Simulation summary

We ran RPBE on C (space group Fd-3m) (in biaxial tension in (100), equal strains in the plane, free along its normal) (remark: not checked against measurements) and found that its ideal biaxial tensile strength σ<sub>id</sub> (first peak in true stress) is 105.8 GPa and its biaxial engineering strain at peak stress is 24 %. When Al2 O3 (space group R-3c) (α-Al2O3 structure type, biaxial tension, ε<sub>xx</sub> = ε<sub>yy</sub>, σ<sub>zz</sub> = 0, z ⊥ (11-20)) is calculated with r2SCAN (remark: not checked against measurements; in r2SCAN an instability sets in before the peak), the ideal biaxial tensile strength σ<sub>id</sub> (first peak in true stress) is 33.7 GPa, the biaxial engineering strain at peak stress is 12 % and the ideal strength normalized by the biaxial modulus is 0.061.